- bare Cu(100), ordered monolayer of the carboxylic acid C3H6O2 (R-COOH → RCOO* + ½ H2, R = ethyl): r²SCAN+rVV10 on rev-vdW-DF2 geometries (remark: this kind of calculation missed its lab check) most stable coverage by energy per molecule (among 3.94, 4.51 and 5.26) 5.26 molecules/nm²